{"formula": "C₅Mo₃Zr₂", "sg": "P6̄m2, hexagonal", "case": "(202̄1)-oriented surface", "xc": "r²SCAN", "E_surf [J/m2]": 2.77}
{"formula": "Ba₁₂Cu₁₀O₃₉Zr₁₁", "sg": "P4̄2m, tetragonal", "case": "(001)-oriented surface, another termination", "xc": "r²SCAN", "E_surf [J/m2]": 1.17}
{"formula": "Al₂O₆Te", "sg": "P4₂/mnm, tetragonal", "case": "(101)-oriented surface", "xc": "r2SCAN+rVV10", "E_surf [J/m2]": 1.76}
{"formula": "TlRhS2", "sg": "R-3m", "case": "(0001) surface, another cut", "xc": "r2SCAN+rVV10", "E_surf [J/m2]": 0.69}
{"formula": "Rh3In5GaTe", "sg": "Fmm2", "case": "(111) surface", "xc": "r²SCAN", "E_surf [J/m2]": 0.98}
{"formula": "Mg₉Ni₇Sn₈", "sg": "F4̄3m, cubic", "case": "(111)-oriented surface, treated as non-magnetic", "xc": "r²SCAN", "E_surf [J/m2]": 0.89}
{"formula": "ordered In₀.₂₅Ga₀.₇₅Te", "sg": "R3m, rhombohedral", "case": "(011̄8)-oriented surface", "xc": "r2SCAN+rVV10", "remark": "may be polar", "E_surf [J/m2]": 0.41}
{"formula": "ScHfN2", "sg": "P4/mmm", "case": "(001) surface", "xc": "GGA-PBEsol", "E_surf [J/m2]": 1.62}